Computed values

* La4As2PS [P2/m]: r2SCAN+rVV10 calculated E_gap 0.00 eV
* RhAu3Zn6 [P2_1/m]: DFT (r2SCAN) E_f -0.25 eV per atom
* Ca2Co4Ge3P [P4mm]: DFT (r2SCAN) mean atomic volume 15.5 Å3/atom
* Ba3NiRuSbO9 [P-3m1]: r2SCAN+U 5s-projected electron count per Sb site in the occupied bands 0.7, Sb 5s-band center vs. VBM (occupied states) -8.29 eV, 5p-projected electron count per Sb site in the occupied bands 1.1, Sb 5p-band center vs. VBM (occupied states) -4.93 eV, 2p-projected electron count per O site in the occupied bands 5.1, O 2p-band center vs. VBM (occupied states) -2.77 eV
* Ba8PdPt2Au [P2/m]: DFT (r2SCAN) PDOS(EF) of barium 5d orbitals per eV per atom of Ba 0.45, PDOS(EF) of palladium 4d orbitals per eV per atom of Pd 0.036, PDOS(EF) of platinum 5d orbitals per eV per atom of Pt 0.045, PDOS(EF) of gold 5d orbitals per eV per atom of Au 0.014
* K2H2P2O6·2H2O [P2_1/c]: DFT (r2SCAN) effective mass of electrons 1.00 mₑ
* Rb2TcClF5 [I4mm]: DFT (r2SCAN) EFG Vzz (Rb) -2.75 ×10²¹ V/m², η of the EFG at Rb 0.50, magnitude of e²qQ/h at the Rb site 8.88 MHz, highest NQR transition frequency for Rb 4.63 MHz, EFG Vzz (Tc) 2.34 ×10²¹ V/m², η of the EFG at Tc 0.00
* V3MnRu2 [P4/mmm]: DFT (r2SCAN) on-site magnetic moment m_Mn -2.55 Bohr magnetons, on-site magnetic moment m_Ru -0.30 Bohr magnetons